Q: What does RPBE on rescaled PBEsol geometries give for a free-standing 0.58 nm diameter [111] nanowire of Pt (space group Fm-3m) (12 atoms per repeat) (remark: not checked against measurements)?
A: The per-atom excess energy E_exc vs. bulk (0 K) is 1.203 eV/atom and the excess energy per unit nominal surface area at 0 K is 1.80 J m⁻².

Task: estimate the RPBE on rescaled r2SCAN geometries result for a free-standing 1.27 nm thick (111) film of CoSi (space group P213) (20 atomic layers, unlike faces with the top one Co-terminated and cut 0.71 Å above the next Si layer) (remark: not checked against measurements).
Answer: per-atom excess energy E_exc vs. bulk (0 K) 0.225 eV/atom and excess energy per unit nominal surface area at 0 K 2.10 J m⁻²

Task: estimate the r²SCAN result for a free-standing 0.37 nm thick (10-10) film of NbSi2 (space group P6222) (5 atomic layers, both faces Si-terminated and cut 0.66 Å above the next Si layer) (remark: not checked against measurements).
Answer: E − E_bulk per atom (0 K, μ of excess atoms set to that of diamond-cubic Si) 0.826 eV/atom and excess energy per unit nominal surface area at 0 K with diamond-structure silicon as the reference for surplus atoms 1.67 J m⁻²

Task: estimate the r²SCAN result for an unsupported 0.72-nm-thick nanosheet with (100) faces, made of Cu (space group Fm3̄m, #225) (4-atomic-layer-thick film) (remark: not checked against measurements).
Answer: per-atom excess energy E_exc vs. bulk (0 K) 0.344 eV/atom and excess energy per unit nominal surface area at 0 K 1.73 J m⁻²

Task: estimate the RPBE on rescaled r2SCAN geometries result for an unsupported 1.71-nm-thick nanosheet with (100) faces, made of Rh (space group Fm3̄m, #225) (9-atomic-layer-thick film) (remark: not checked against measurements).
Answer: per-atom excess energy E_exc vs. bulk (0 K) 0.217 eV/atom and excess energy per unit nominal surface area at 0 K 2.11 J m⁻²

Task: estimate the PBEsol on rescaled r2SCAN geometries result for an unsupported Ø 0.45 nm nanowire with [010] axial orientation, made of TiSi (space group Pnma, #62) (4 atoms/cell, cell formula Ti₂Si₂) (remark: not checked against measurements).
Answer: per-atom excess energy E_exc vs. bulk (0 K) 2.085 eV/atom and excess energy per unit nominal surface area at 0 K 2.60 J m⁻²

Q: What does RPBE on rescaled r2SCAN geometries give for an unsupported 3.96-nm-thick nanosheet with (110) faces, made of CuAl₂ (space group I4/mcm, #140) (37-atomic-layer slab with two Al-terminated surfaces, each cleaved 1.35 Å above the underlying Al layer) (remark: not checked against measurements)?
A: The energy ΔE above the bulk crystal at T = 0 K with Al metal as the reservoir for atoms in excess of stoichiometry is 0.045 eV/atom and the E_excess/A_nominal at 0 K (surplus atoms vs. metallic Al) is 0.96 J m⁻².

Q: What does r²SCAN give for a free-standing 1.31 nm diameter [111] nanowire of Au (space group Fm-3m) (55 atoms per repeat) (remark: not checked against measurements)?
A: The per-atom excess energy E_exc vs. bulk (0 K) is 0.365 eV/atom and the excess energy per unit nominal surface area at 0 K is 1.09 J m⁻².

Task: estimate the RPBE on rescaled r2SCAN geometries result for an unsupported 3.06-nm-thick nanosheet with (001) faces, made of NiSi (space group Pnma, #62) (atomic layers: 44, termination: Si on Ni (both surfaces), as-cut outer layer spacing: 0.59 Å) (remark: not checked against measurements).
Answer: per-atom excess energy E_exc vs. bulk (0 K) 0.083 eV/atom and excess energy per unit nominal surface area at 0 K 1.67 J m⁻²

Q: What does GGA-PBEsol give for an unsupported 1.2-nm-thick nanosheet with (110) faces, made of CoAl (space group Pm3̄m, #221) (6-atomic-layer-thick film) (remark: not checked against measurements)?
A: The per-atom excess energy E_exc vs. bulk (0 K) is 0.283 eV/atom and the excess energy per unit nominal surface area at 0 K is 2.41 J m⁻².

Q: What does PBEsol on rescaled r2SCAN geometries give for an unsupported 0.45-nm-thick nanosheet with (110) faces, made of Mo (space group Im3̄m, #229) (2-atomic-layer-thick film) (remark: not checked against measurements)?
A: The per-atom excess energy E_exc vs. bulk (0 K) is 1.303 eV/atom and the excess energy per unit nominal surface area at 0 K is 3.02 J m⁻².

Task: estimate the PBEsol on rescaled r2SCAN geometries result for an unsupported 0.55-nm-thick nanosheet with (0001) faces, made of Pd₂Si (space group P6̄2m, #189) (3-atomic-layer slab, Pd/Si termination on both sides, each cut 1.75 Å above the adjacent Pd/Si layer) (remark: not checked against measurements).
Answer: E − E_bulk per atom (0 K, μ of excess atoms set to that of diamond-cubic Si) 0.526 eV/atom and excess energy per unit nominal surface area at 0 K with diamond-structure silicon as the reference for surplus atoms 1.65 J m⁻²

Task: estimate the r²SCAN result for a free-standing 0.43 nm thick (112) film of TaP (space group I41md) (4 atomic layers, unlike faces with the top one Ta-terminated) (remark: not checked against measurements).
Answer: per-atom excess energy E_exc vs. bulk (0 K) 0.884 eV/atom and excess energy per unit nominal surface area at 0 K 1.95 J m⁻²

Task: estimate the PBEsol on rescaled r2SCAN geometries result for an unsupported Ø 0.95 nm nanowire with [101̄0] axial orientation, made of Os (space group P6₃/mmc, #194) (24-atom repeat unit) (remark: not checked against measurements).
Answer: per-atom excess energy E_exc vs. bulk (0 K) 1.549 eV/atom and excess energy per unit nominal surface area at 0 K 4.23 J m⁻²

Task: estimate the r²SCAN result for an unsupported Ø 0.47 nm nanowire with [101̄0] axial orientation, made of Ru (space group P6₃/mmc, #194) (6-atom repeat unit) (remark: not checked against measurements; magnetic here, unlike the bulk, perhaps spuriously).
Answer: per-atom excess energy E_exc vs. bulk (0 K) 2.399 eV/atom and excess energy per unit nominal surface area at 0 K 3.33 J m⁻²

Q: What does PBEsol on rescaled r2SCAN geometries give for an unsupported 0.23-nm-thick nanosheet with (110) faces, made of Ta (space group Im3̄m, #229) (1 monolayer) (remark: not checked against measurements)?
A: The per-atom excess energy E_exc vs. bulk (0 K) is 3.084 eV/atom and the excess energy per unit nominal surface area at 0 K is 3.24 J m⁻².

Task: estimate the PBEsol on rescaled r2SCAN geometries result for a free-standing 0.95 nm diameter [100] nanowire of RhAl (space group Pm-3m) (16 atoms per repeat, as Al8Rh8) (remark: not checked against measurements).
Answer: per-atom excess energy E_exc vs. bulk (0 K) 0.842 eV/atom and excess energy per unit nominal surface area at 0 K 2.44 J m⁻²

Task: estimate the RPBE on rescaled r2SCAN geometries result for an unsupported 0.45-nm-thick nanosheet with (100) faces, made of NiSi₂ (space group Fm3̄m, #225) (3-layer slab, Si-terminated on both sides) (remark: not checked against measurements).
Answer: E − E_bulk per atom (0 K, μ of excess atoms set to that of diamond-cubic Si) 0.559 eV/atom and excess energy per unit nominal surface area at 0 K with diamond-structure silicon as the reference for surplus atoms 1.49 J m⁻²

Q: What does r²SCAN give for an unsupported 0.61-nm-thick nanosheet with (111) faces, made of CoSi₂ (space group Fm3̄m, #225) (atomic layers: 6, termination: Si on Co (both surfaces), as-cut outer layer spacing: 0.77 Å) (remark: not checked against measurements)?
A: The per-atom excess energy E_exc vs. bulk (0 K) is 0.410 eV/atom and the excess energy per unit nominal surface area at 0 K is 1.61 J m⁻².

Task: estimate the PBEsol on rescaled r2SCAN geometries result for an unsupported 0.43-nm-thick nanosheet with (111) faces, made of IrAl (space group Pm3̄m, #221) (5-layer slab, Al-terminated on both sides) (remark: not checked against measurements).
Answer: energy ΔE above the bulk crystal at T = 0 K with Al metal as the reservoir for atoms in excess of stoichiometry 0.691 eV/atom and E_excess/A_nominal at 0 K (surplus atoms vs. metallic Al) 1.79 J m⁻²

Q: What does r2SCAN on rescaled PBEsol geometries give for a free-standing 0.86 nm diameter [10-10] nanowire of Co (space group P63/mmc) (24 atoms per repeat) (remark: not checked against measurements)?
A: The per-atom excess energy E_exc vs. bulk (0 K) is 0.828 eV/atom and the excess energy per unit nominal surface area at 0 K is 2.72 J m⁻².

Q: What does r²SCAN give for an unsupported Ø 1.24 nm nanowire with [111] axial orientation, made of Nb (space group Im3̄m, #229) (19-atom repeat unit) (remark: not checked against measurements; magnetic here, unlike the bulk, perhaps spuriously)?
A: The per-atom excess energy E_exc vs. bulk (0 K) is 0.847 eV/atom and the excess energy per unit nominal surface area at 0 K is 2.30 J m⁻².

Q: What does PBEsol on rescaled r2SCAN geometries give for an unsupported 0.39-nm-thick nanosheet with (001) faces, made of WSi₂ (space group I4/mmm, #139) (atomic layers: 3, termination: Si on W (both surfaces), as-cut outer layer spacing: 1.29 Å) (remark: not checked against measurements)?
A: The per-atom excess energy E_exc vs. bulk (0 K) is 1.153 eV/atom and the excess energy per unit nominal surface area at 0 K is 2.69 J m⁻².

Q: What does r²SCAN give for a free-standing 0.81 nm diameter [111] nanowire of RuAl (space group Pm-3m) (20 atoms per repeat, as Al10Ru10) (remark: not checked against measurements; magnetic here, unlike the bulk, perhaps spuriously)?
A: The per-atom excess energy E_exc vs. bulk (0 K) is 1.114 eV/atom and the excess energy per unit nominal surface area at 0 K is 2.72 J m⁻².

Task: estimate the RPBE on rescaled r2SCAN geometries result for an unsupported Ø 1.29 nm nanowire with [100] axial orientation, made of NiAl (space group Pm3̄m, #221) (32 atoms/cell, cell formula Al₁₆Ni₁₆) (remark: not checked against measurements).
Answer: per-atom excess energy E_exc vs. bulk (0 K) 0.432 eV/atom and excess energy per unit nominal surface area at 0 K 1.84 J m⁻²

Q: What does RPBE on rescaled r2SCAN geometries give for an unsupported 1.13-nm-thick nanosheet with (110) faces, made of Al (space group Fm3̄m, #225) (8-atomic-layer-thick film) (remark: not checked against measurements)?
A: The per-atom excess energy E_exc vs. bulk (0 K) is 0.164 eV/atom and the excess energy per unit nominal surface area at 0 K is 0.90 J m⁻².

Task: estimate the PBEsol on rescaled r2SCAN geometries result for an unsupported 0.64-nm-thick nanosheet with (001) faces, made of RhSi (space group Pnma, #62) (atomic layers: 8, termination: Si on Rh (both surfaces), as-cut outer layer spacing: 0.93 Å) (remark: not checked against measurements).
Answer: per-atom excess energy E_exc vs. bulk (0 K) 0.627 eV/atom and excess energy per unit nominal surface area at 0 K 2.36 J m⁻²

Q: What does r²SCAN give for an unsupported Ø 0.86 nm nanowire with [111] axial orientation, made of W (space group Im3̄m, #229) (10-atom repeat unit) (remark: not checked against measurements)?
A: The per-atom excess energy E_exc vs. bulk (0 K) is 1.789 eV/atom and the excess energy per unit nominal surface area at 0 K is 3.86 J m⁻².

Task: estimate the PBEsol on rescaled r2SCAN geometries result for an unsupported 0.72-nm-thick nanosheet with (0001) faces, made of TaN (space group P6̄m2, #187) (5-layer slab, Ta-terminated on both sides) (remark: not checked against measurements).
Answer: energy ΔE above the bulk crystal at T = 0 K with Ta metal as the reservoir for atoms in excess of stoichiometry 0.629 eV/atom and E_excess/A_nominal at 0 K (surplus atoms vs. metallic Ta) 3.41 J m⁻²